First-principles data

| Crystal | Case | Method | Remark | Result |
|---|---|---|---|---|
| gaseous Zr(SiH3)(NMe2)3 | name: tris(dimethylamido)(silyl)zirconium | r2SCAN-D4//ωB97X-D3(BJ) | not checked against measurements | ionization energy without geometry relaxation 7.22 eV; adiabatic ionisation potential (AIP) 6.93 eV; adiabatic electron affinity EA_ad 0.16 eV; anion vertical electron detachment energy (VEDE) 0.62 eV |
| gaseous VCpF | name: (cyclopentadienyl)fluorovanadium | ωB97M-V//ωB97X-D3(BJ) | not checked against measurements | ionization energy without geometry relaxation 7.43 eV; adiabatic ionisation potential (AIP) 7.27 eV |
| gaseous Y(NEtMe)2(OH) | name: bis(ethylmethylamido)(hydroxo)yttrium | B2GP-PLYP-D3(BJ)//ωB97X-D3(BJ) | not checked against measurements | ionization energy without geometry relaxation 7.37 eV; AIE (cation rearranges) 6.67 eV; vertical EA 0.12 eV; adiabatic electron affinity EA_ad 0.37 eV; anion vertical electron detachment energy (VEDE) 0.68 eV |
| gaseous SiEt(NMe2)2 | name: bis(dimethylamido)(ethyl)silicon | CCSD(T)//ωB97X-D3(BJ) | not checked against measurements | ionization energy without geometry relaxation 6.24 eV; adiabatic ionisation potential (AIP) 5.07 eV; vertical EA 0.22 eV; adiabatic electron affinity EA_ad 1.03 eV; anion vertical electron detachment energy (VEDE) 1.62 eV |
| gaseous P(SMe)3 | name: tris(methanethiolato)phosphine | r2SCAN-D4//ωB97X-D3(BJ) | not checked against measurements | ionization energy without geometry relaxation 7.95 eV; adiabatic ionisation potential (AIP) 7.47 eV; adiabatic electron affinity EA_ad 0.32 eV; anion vertical electron detachment energy (VEDE) 1.62 eV |
| gaseous Cr(CO)5(PH3) | name: pentacarbonyl(phosphine)chromium | B2GP-PLYP-D3(BJ)//ωB97X-D3(BJ) | not checked against measurements; the double hybrid and the other functionals disagree | ionization energy without geometry relaxation 8.83 eV; adiabatic ionisation potential (AIP) 8.70 eV |
| gaseous Nb(tBu)Cl4 | name: (tert-butyl)tetrachloroniobium | PBE0-D3(BJ)//ωB97X-D3(BJ) | not checked against measurements | ionization energy without geometry relaxation 9.50 eV; first adiabatic ionization energy (cation fragmented but still loosely held together) 7.47 eV; vertical EA 2.39 eV; adiabatic electron affinity EA_ad 2.73 eV; anion vertical electron detachment energy (VEDE) 2.95 eV |
| gaseous Sc(tBu)Cl2 | name: (tert-butyl)dichloroscandium | PBE0-D3(BJ)//ωB97X-D3(BJ) | not checked against measurements | ionization energy without geometry relaxation 8.25 eV; AIE (cation rearranges) 7.47 eV; vertical EA 0.74 eV; adiabatic electron affinity EA_ad 1.19 eV; anion vertical electron detachment energy (VEDE) 1.58 eV |
| gaseous LaPhCl2 | name: dichloro(phenyl)lanthanum | ωB97M-V//ωB97X-D3(BJ) | not checked against measurements | ionization energy without geometry relaxation 8.95 eV; AIE (cation rearranges) 7.48 eV; vertical EA 0.93 eV; electron affinity (adiabatic, anion rearranged) 1.07 eV; vertical detachment energy of the rearranged anion 1.28 eV |
| gaseous ScH(tBu)2 | name: bis(tert-butyl)hydridoscandium | PBE0-D3(BJ)//ωB97X-D3(BJ) | not checked against measurements | ionization energy without geometry relaxation 7.13 eV; adiabatic ionisation potential (AIP) 6.53 eV; electron affinity (adiabatic, anion rearranged) 0.53 eV; vertical detachment energy of the rearranged anion 0.88 eV |
| gaseous Nb(SiMe3)Cl4 | name: tetrachloro(trimethylsilyl)niobium | PBE0-D3(BJ)//ωB97X-D3(BJ) | not checked against measurements | ionization energy without geometry relaxation 8.61 eV; AIE (cation rearranges) 6.69 eV; vertical EA 2.12 eV; adiabatic electron affinity EA_ad 2.58 eV; anion vertical electron detachment energy (VEDE) 2.98 eV |
| gaseous Mg(OH)(Me-amd) | name: (N,N'-dimethylacetamidinato)(hydroxo)magnesium | CCSD(T)//ωB97X-D3(BJ) | not checked against measurements | ionization energy without geometry relaxation 7.89 eV; adiabatic ionisation potential (AIP) 7.65 eV |
| gaseous Sc(SMe)3 | name: tris(methanethiolato)scandium | ωB97M-V//ωB97X-D3(BJ) | not checked against measurements | ionization energy without geometry relaxation 8.86 eV; AIE (cation rearranges) 8.09 eV; vertical EA 0.82 eV; adiabatic electron affinity EA_ad 1.23 eV; anion vertical electron detachment energy (VEDE) 1.36 eV |
| gaseous MoCpCl(CO) | name: carbonylchloro(cyclopentadienyl)molybdenum | CCSD(T)//ωB97X-D3(BJ) | not checked against measurements | ionization energy without geometry relaxation 7.34 eV; adiabatic electron affinity EA_ad 1.63 eV; anion vertical electron detachment energy (VEDE) 1.98 eV |